Calculated properties

| formula | system | theory | remark | result |
|---|---|---|---|---|
| dissociation of MoOCl3* into MoCl3* and O* on Si-terminated hexagonal MoSi2(10-11) | - | rev-vdW-DF2 | this method missed its lab check; the surface itself rearranges | transition-state energy relative to the adsorbed reactant 0.80 eV; transition-state energy referenced to the vapor-phase reactant -2.35 eV |
| splitting of chemisorbed Ir(CH2CHCCH2) into a iridium adatom and adsorbed CH2CHCCH2 on Ir(211) | - | optB88-vdW//rev-vdW-DF2 | the same calculation in rev-vdW-DF2 missed its lab check; the saddle is mainly another motion than the bond's breaking | transition-state energy relative to the adsorbed reactant 0.91 eV |
| elementary step CH2CHCCH* → CH2CHCC* + H* at the Al/Ir-terminated (110) surface of IrAl | - | RPBE//rev-vdW-DF2 | - | transition-state energy relative to the adsorbed reactant 1.37 eV; transition-state energy referenced to the vapor-phase reactant -0.40 eV |
| reaction Al(dmap)Cl* → AlCl* + dmap* on Al-terminated θ-CuAl2(001) | dmap: 1-dimethylamino-2-propoxide | rev-vdW-DF2 | this method missed its lab check; DFT didn't follow the whole path | transition-state energy relative to the adsorbed reactant 1.11 eV |